First-principles data

r2SCAN predicts that Li3YCu8 (R3m) has a net magnetic moment of 0.0 μB/atom.
r2SCAN+rVV10 predicts that LiAuI4 (No. 14) has a net magnetic moment of 0.0 μB/atom.
r2SCAN predicts that Pb15Ti16ReO48 (No. 8) (remark: the magnetic order is undecided) has a net magnetic moment of 0.0 μB/atom.
r2SCAN+rVV10 predicts that CaPb15Se16 (Im-3m) has a net magnetic moment of 0.0 μB/atom.